crystal & case & theory & remark & result \\
\hline
amorphous InGaZnO4 of low density (5.24 g/cm³) & O atom (bonded to 2 In, 1 Ga and 1 Zn at 1.85 to 2.37 Å), defect-free, quenched sample 7 & DFT (r2SCAN) & such values missed their lab check; a learned potential made the glass & ¹⁷O quadrupole coupling constant (C_Q) 2.85 MHz; η (EFG) 0.55 \\
a-In–Ga–Zn–O with cation ratio In:Ga:Zn = 2:1:3 & O atom (bonded to 2 In and 1 Ga; 3.48 Å from the defect) at an O vacancy (charge +2; the missing O was bonded to 2 In and 2 Zn; nearest metals Zn at 2.5 Å, Zn at 2.5 Å, In at 2.5 Å, In at 3.0 Å and Zn at 3.1 Å) & DFT (r2SCAN) & such values missed their lab check; a learned potential made the glass & ¹⁷O quadrupole coupling constant (C_Q) 5.29 MHz; η (EFG) 0.24 \\
a-In–Ga–Zn–O with cation ratio In:Ga:Zn = 3:1:2 & O atom (bonded to 3 In and 1 Ga at 1.85 to 2.38 Å), quenched structure 6, no defects & DFT (r2SCAN) & such values missed their lab check; a learned potential made the glass & ¹⁷O quadrupole coupling constant (C_Q) 2.96 MHz; η (EFG) 0.88 \\
a-In–Ga–Zn–O with cation ratio In:Ga:Zn = 3:2:1 & O atom (bonded to 1 In, 1 Ga and 1 Zn; 3.38 Å from the defect) at interstitial H (charge -1; as H on metal; nearest metals In at 1.9 Å, In at 2.0 Å, Ga at 2.8 Å, Ga at 3.0 Å and In at 3.5 Å) & HSE06 on r2SCAN geometries & such values missed their lab check; a learned potential made the glass; the structure isn't a minimum in HSE06; usually not the lowest form at this charge; the sign means little, as η is near 1 & ¹⁷O quadrupole coupling constant (C_Q) -5.37 MHz \\